Simulation summary

2H-tungsten diselenide
functional: PBE+D3(BJ)
electron effective mass m*: 0.45 m_0

ordered Hf₀.₇₅Zr₀.₂₅O₂ (C2/m)
functional: LDA
electron effective mass m*: 0.75 m_0

YTaO4 (P-4m2)
functional: r2SCAN
remark: doubtful
electron effective mass m*: 0.74 m_0

ordered Sn₀.₅Ge₀.₅Se, 2D slab, +1.2% in-plane biaxial strain
functional: PW91
remark: doubtful: the k-points may have missed a band edge, or a crossing of bands
electron effective mass m*: 0.48 m_0